Calculated properties

* (101)-oriented alpha-cristobalite SiO2 with 4.9 Q3 Si-OH surface sites per nm², band of the O-H stretch of OH bonded to Si (2 modes per cell) at the reacting site after the step O-MoOCl3* + H → O-MoOCl2* + HCl (earlier: MoOCl4 binds at O-H and loses Cl as HCl), in-plane cell area of 1.6 nm²: rev-vdW-DF2 (remark: not checked against measurements; the product may have lower forms) surface-normal component of the infrared intensity per cell 23 km/mol